DFT results

HSE06+D3 gives Cd<sub>4</sub>Te<sub>2</sub>SeS (space group I-4) a magnetic moment of 0.0 μB per atom. DFT (r2SCAN) gives Pt₂CuB (space group Pnma, no. 62) a magnetic moment of 0.0 μB per atom.